Ni$_5$Fe$_4$Mn [P4/m] by PET-OMat-S (machine-learned potential) => formation energy 0.0 eV/atom
In$_2$Pt [Fm-3m], Sn-on-Pt substitution (Sn$_{\mathrm{Pt}}$), 1-in-8 replacement by r²SCAN => ΔE$_{sub}$ 1.9 eV
La6Ag6BiSb5 [Cmc21], far pair by PBEsol => E$_{int}$ of the pair (< 0 for attraction) -0.016 eV
ordered Ga$_{0.25}$Al$_{0.75}$Sb [Pm] by r²SCAN => a 7.166 Å, b lattice parameter 4.351 Å, c 7.522 Å
AuCa$_2$Sr$_2$ [C2/m], Ba-on-Sr substitution (Ba$_{\mathrm{Sr}}$), 1-in-12 replacement by HSE12s (remark: doubtful: the cells may differ in a second way, such as a distortion that only some of them made, so their differences needn't come from the stated change) => average DOS within approximately ±0.4 eV of the Fermi level 0.864 states/eV per atom
InCu$_4$Yb [F-43m], neutral Yb vacancy (V$_{\mathrm{Yb}}$), relative to the pure elements, supercell of 24 atoms by r²SCAN-L (remark: doubtful: it includes the strain energy of another functional's geometry) => E$_f$ 2.6 eV
PtSnHfSe$_6$ [R3], nanosheet, layer count 2 by r²SCAN+D3(BJ) => conduction band minimum below the vacuum level 4.9 eV
Pb$_6$YSr [Fm-3m] by r²SCAN => a 9.854 Å
InZn$_3$Au$_4$ [Pmma], Pb-on-In substitution (Pb$_{\mathrm{In}}$), 1-in-4 replacement by MACE-MPA-0 (machine-learned potential) => ΔE$_{sub}$ 0.7 eV
Zr3RuO [Cmcm], (110) surface, 6.3 Å film by r²SCAN => average DOS within approximately ±0.2 eV of the Fermi level 0.403 states/eV per atom
Al$_4$CdP$_4$Se [R3m], neutral P vacancy (V$_{\mathrm{P}}$) (site 2 of 4), 40 atoms/cell by SOGGA (remark: doubtful: the moment doesn't fit the electron count, so bands are partly filled on this k-mesh) => net spin magnetic moment per cell 0.554 Bohr magnetons, largest on-site spin moment 0.030 Bohr magnetons
Pd$_5$Rh [Cmmm], (010) face, film 11.6 angstroms in thickness by rMS-RPBEl => average DOS within approximately ±0.2 eV of the Fermi level 1.919 states/eV per atom
Sn5GeSi6N16 [P1] by r²SCAN => average volume per atom 13 Å3/atom
Au$_2$YBa [P4/mmm], Ag-on-Au substitution (Ag$_{\mathrm{Au}}$), 1-in-16 replacement by HSE06 => average DOS within approximately ±0.4 eV of the Fermi level 0.671 states/eV per atom
ordered ZrSe$_{0.25}$S$_{0.75}$ [I4mm] by SOGGA => average volume per atom 18 Å3/atom
Sr2Mg4SnGe3 [P-4m2], neutral Mg vacancy (site 2 of 3), 30-atom cell by BEEF-vdW => average DOS within approximately ±0.4 eV of the Fermi level 0.358 states/eV per atom